At the OFR2 level, tetragonal TaO (P4/nmm, tetragonal) shows a density of states within about 0.2 eV of the Fermi level of 0.618 states/eV per atom and a mean Fermi velocity of 3.922 10⁵ m/s.
According to r²SCAN+SOC, Fe3As (Pm-3m) has a calculated band gap of 0.00 eV.
At the rev-vdW-DF2 level, monoclinic TiTe₃ (P2₁/m, monoclinic) (uniaxial ε_[100] = +3%, ε⊥ = 0) shows a density of states within about 0.2 eV of the Fermi level of 0.409 states/eV per atom and a uniaxial stress, positive in tension of 2.561 GPa.
According to vdW-DF2, trigonal SnPdTe₃Se (P3m1, trigonal) (biaxially strained by +1.5% in the (0001) plane) has a density of states within about 0.2 eV of the Fermi level of 0.446 states/eV per atom.